Simulation summary

CoPtNi2Al4 (space group P4mm), (110) surface plane, 8.1 Å slab
functional: GGA-PBEsol
work function: 4.9 eV

CaGe2As2 (space group R-3m), freestanding sheet, thickness of 3 layers
functional: LDA
remark: doubtful
work function: 4.1 eV

LuFe4Ge2 (space group P42/mnm), (100) surface plane, 7.0 Å slab
functional: r²SCAN
remark: doubtful
work function: 4.6 eV

CaCuO2 (space group Cmmm), (110) surface plane, 8.1 Å slab
functional: GGA-PBEsol
work function: 5.8 eV

Ta3W5 (space group P4/mmm), (110) surface plane, 11.3 Å slab
functional: GGA-PBEsol
work function: 4.8 eV

ferrous dititanate (space group Cmcm), (001) surface plane, 5.0 Å slab
functional: GGA-PBEsol
work function: 3.8 eV

Cu11Al (space group P-62m), (10-10) surface plane, 7.6 Å slab
functional: r2SCAN+D3(BJ)
work function: 4.4 eV

SbSe2, substitutional silicon impurity at the antimony site in a sheet, 1/12 substitution
functional: LDA
work function: 5.5 eV

MoRu6Al5 (space group Immm), (001) surface plane, 12.7 Å slab
functional: GGA-PBEsol
work function: 4.7 eV

Hf4NbC2N3 (space group Cm), (010) surface plane, 9.0 Å slab
functional: HSE
work function: 2.4 eV

ScMnRuSi2 (space group I-4m2), (100) surface plane, 5.8 Å slab
functional: HSE
work function: 4.4 eV

PbSn5Se6 (space group C2/m), (010) surface plane, 19.0 Å slab
functional: r2SCAN+rVV10
work function: 4.4 eV

ZnGaBi (space group F-43m), (110) surface plane, 18.6 Å slab
functional: rev-vdW-DF2
work function: 4.2 eV

MgSc2Au4In, (11-20)-cut slab, thickness ≈ 12 Å, indexed as {110} in the underlying cubic cell, Ga substituted for the outermost In
functional: optB88-vdW
work function: 4.3 eV

YPd2Si2, (100)-cut slab, thickness ≈ 8 Å, Ni substituted for the outermost Pd
functional: HSEsol
work function: 4.2 eV

BaAuNiSn2 (space group P4/nmm), (100) surface, 4.7 Å film
functional: r2SCAN+rVV10
work function: 2.9 eV

FePt4Pd4 (space group I4/mmm), (100) surface plane, 8.2 Å slab
functional: MS1
work function: 4.9 eV

Pd8AuZn2 (space group C2/m), (001) surface plane, 5.9 Å slab
functional: r²SCAN
work function: 4.6 eV

Ti2CoIn (space group C2/m), (100) surface plane, 12.3 Å slab
functional: r²SCAN
work function: 2.9 eV

Sc5HfN6 (space group C2/m), (010) surface plane, 14.2 Å slab
functional: BEEF-vdW
work function: 2.7 eV

MgPd5Zn2 (space group I4/mmm), (100) surface plane, 6.1 Å slab
functional: vdW-DF-C09
work function: 4.6 eV

Y6PdBi2 (space group P-62m), (10-10) surface, 14.5 Å film
functional: SOGGA
work function: 3.0 eV

half-Heusler TiRhSb (space group F-43m), (110) surface, 6.4 Å film
functional: LDA
work function: 4.5 eV

Nb3Pd, (010)-cut slab, thickness ≈ 9 Å, indexed as {110} in the underlying cubic cell, Cr substituted for the outermost Nb
functional: HSE
remark: doubtful: the run may have ended in a false, metastable or unconverged electronic or spin state
work function: 3.8 eV

Cu2Al (space group P-3m1), (10-10) surface plane, 7.1 Å slab
functional: r2SCAN+D3(BJ)-ATM
remark: doubtful: the cells may differ in a second way, such as a distortion that only some of them made, so their differences needn't come from the stated change
work function: 4.4 eV

W6Fe7 (space group R-3m), (10-11) surface plane, 8.0 Å slab
functional: r²SCAN
remark: doubtful
work function: 4.4 eV

Ir2Co, (110)-cut slab, thickness ≈ 9 Å, indexed as {100} in the underlying cubic cell, Ni substituted for the outermost Co
functional: r²SCAN
remark: doubtful
work function: 5.3 eV

TiV2WN2 (space group Imm2), (010) surface plane, 6.3 Å slab
functional: r2SCAN+SOC
work function: 3.9 eV

tricopper silicide, (0001)-cut slab, thickness ≈ 8 Å
functional: GGA-PBEsol
remark: doubtful: the k-mesh, or the interpolation on it, may be too coarse
work function: 4.9 eV

TaW2 (space group C2/m), (100) surface plane, 9.6 Å slab
functional: optPBE-vdW
work function: 4.3 eV

V3WCr (space group C2/m), (001) surface plane, 17.5 Å slab
functional: GGA-PBEsol
work function: 3.9 eV

ScHf2NiCu2Al3 (space group Amm2), (010) surface plane, 22.3 Å slab
functional: r2SCAN+rVV10
work function: 3.7 eV